Calculated properties

Crystal	Space group	Method	Computed least direct gap [eV]	Computed band gap with spin-orbit coupling [eV]	Density [g/cm³]	Energy above competing phases [meV/atom]
YCr(BO3)2	#148	HSE06	5.18	5.17	4.23	15